* Nb₃Ru₆Ti₂Al [Immm]: HSE06 (remark: doubtful: the average over energy may be far from the value at the Fermi level itself, and can even change the other way) electronic DOS in a window of about ±0.4 eV centered on the Fermi energy 0.454 states/eV per atom